Calculated properties

harmonic transition-state theory on RPBE//rev-vdW-DF2 predicts that *(CH₃)₂NNH₂ → *CH₃N(CH₃)NH + *H on the N/Ti-terminated TiN(100) facet has a log10(k_f/s⁻¹) at 200 °C of 5.8, a log10(k_f/s⁻¹) at 300 °C of 7.0, a log10(k_f/s⁻¹) at 400 °C of 7.8, a base-10 logarithm of the per-site reverse rate constant in s⁻¹ at 300 °C and unit coverages of 7.1 and a log10 of the fraction of gas-phase collisions with the surface that lead to reaction at 300 °C of -11.3. LAK on r²SCAN geometries gives an In atom (bonded to 5 O; 3.21 Å from the defect) at interstitial H (charge +1; as a hydroxyl; nearest metals Zn at 2.3 Å, Zn at 2.4 Å, Ga at 2.5 Å, Ga at 2.8 Å and In at 3.2 Å) in InGaZnO₄ (amorphous, quench rate = 270 K/ps) (remark: such values missed their lab check, which had only other elements; a learned potential made the glass) a ¹¹⁵In quadrupole coupling C_Q (eQV_zz/h) of 360 MHz. DD-RSH-CAM predicts that a Ce-on-Si substitution (CeSi) in alpha-Si₃N₄ (space group P31c) (6c Wyckoff site, 4 N neighbors, mean distance 1.74 Å) (remark: a further charge may be stable; the carriers may be the host's own; a charge may not be stable; not checked against measurements) has a highest stable charge state of 2 e. r2SCAN meta-GGA predicts that a Sb-on-Al substitution (SbAl) in sapphire (Al₂O₃) (charge +2, atom: O with 3 Al at 1.89 to 2.06 Å and 1 Sb at 1.93 Å, 1.9 Å from the defect) has a ground-state Bader charge of O of -1.49 e and a Bader charge difference Δq of O (defective minus pristine crystal) of 0.18 e. r²SCAN+rVV10 gives a C atom (in C4H10OSi; bonded to 2 H and 2 C) of the adsorbed product of the step O-H* + O-Si(nPr)(OMe)2* → (O)2Si(nPr)(OMe)* + MeOH (earlier: Si(nPr)(OMe)3 binds at O-H and loses OMe as MeOH) on amorphous SiO₂ with 4.1 OH groups/nm² (adsorbed at an areal density of 0.69/nm²) (remark: one small patch, and a learned potential made the glass; the surface is metastable, as it has a lower form; the product may have lower forms) a bond distance R(C–H) of 1.09 Å, a min. C-C bond distance of 1.52 Å, a length of the longest carbon–carbon bond of 1.53 Å and a z coordinate relative to the highest non-hydrogen atom of the slab without adsorbate of 3.0 Å. HSE06 hybrid DFT gives a Ru-on-Y substitution (RuY) in cubic Y₂O₃ (Wyckoff site 8a, coordination number 6 with O ligands, mean distance 2.28 Å, each chemical potential equal to the energy per atom of the pure element) (remark: a hybrid suits this metal reservoir poorly; not checked against measurements) a defect formation energy E^f for a mid-gap Fermi level of 7.91 eV, a q minimizing the formation energy E_f(q) at E_F = E_g/2 above the VBM of 1 e, a defect formation energy of the +2 charge state for E_F at the valence band edge of 3.24 eV, a defect formation energy of the +1 charge state for E_F at the valence band edge of 5.08 eV, a defect formation energy of the 0 charge state for E_F at the valence band edge of 7.96 eV and a defect formation energy of the -1 charge state for E_F at the valence band edge of 11.79 eV. binary-encounter-Bethe (BEB) theory on Hartree-Fock orbitals with an ωB97M-V threshold gives gaseous BHFCl (name: chlorofluoroborane) (remark: not checked against measurements) an electron-impact ionization rate constant (Maxwellian EEDF, T_e = 2 eV) of 5e-17 m³/s, an electron-impact ionization rate constant (Maxwellian EEDF, T_e = 3 eV) of 5.9e-16 m³/s, an electron-impact ionization rate constant (Maxwellian EEDF, T_e = 5 eV) of 5.1e-15 m³/s and an electron-impact ionization rate constant (Maxwellian EEDF, T_e = 10 eV) of 3.3e-14 m³/s. r²SCAN+rVV10 predicts that tetrakis(dimethylamido)hafnium adsorbed on a full inhibitor layer of benzenethiol (bound by PhSH + OH* → C6H5S* + H2O; 4.2 per nm²) on amorphous HfO2 with 6.7 OH per nm² (1.19 nm² cell) (remark: not checked against measurements; one patch of a glass that a learned potential made) has an adsorption energy of the intact molecule, negative when bound of -0.75 eV. transition-state theory on r²SCAN+rVV10 gives the reaction C=C + HF → C(F)-CH of one molecule with one C=C bond in hydrogen-containing amorphous carbon (36 at.% H, cell formula C₉₆H₅₄) (at one 1.32 Å bond picked as typical, with the attacked C bonded to 3 C, and the double bond's other C to 3 C at angles of 116° and 126° to the bond) (remark: not checked against measurements; the glass is a bond-switching model; no tunnelling or back reaction) a log10 of the pre-exponential factor in s⁻¹ at 25 °C, including the zero-point contribution of 12.7, a log10 of the first-order rate constant in s⁻¹ at 400 °C for a molecule adjacent to the bond of -5.3, a log10 of the reaction rate per bond in s⁻¹ at 400 °C, in equilibrium with the gas at 1 bar of -7.5, a log10 of the pre-exponential factor in s⁻¹ at 400 °C, including the zero-point contribution of 12.1, a log10 of the first-order rate constant in s⁻¹ at 900 °C for a molecule adjacent to the bond of 1.9 and a log10 of the reaction rate per bond in s⁻¹ at 900 °C, in equilibrium with the gas at 1 bar of -1.8. r²SCAN+rVV10 gives H₂O/WC(0001) (W-terminated, clean) (coverage 1.14 × 10¹⁴ cm⁻², molecular state) a net Bader charge of the adsorbate of -0.01 e and a Φ(with adsorbate) − Φ(without adsorbate) of -0.67 eV. rev-vdW-DF2 predicts that adsorbed SiClOC(CH₃)(CHC(CH₃)(O)) on CoSi₂(110) with Co/Si termination has a net Bader charge of the adsorbate of -1.28 e, a ΔΦ_ads at an area of 1.21 nm² per adsorbate of -0.29 eV and a highest harmonic wavenumber of the adsorbate of 3052 1/cm. r²SCAN+rVV10 on rev-vdW-DF2 geometries predicts that an ordered monolayer of the thiol C4H10S (R-SH → RS* + ½ H2, R = butyl) on bare Cu(111) (5.21 molecules per nm², 2 per cell) (remark: not checked against measurements; without the metal adatoms that real thiolates bind) has a monolayer formation energy per molecule from the uncoated substrate and the vapor (negative values favorable) of -1.59 eV.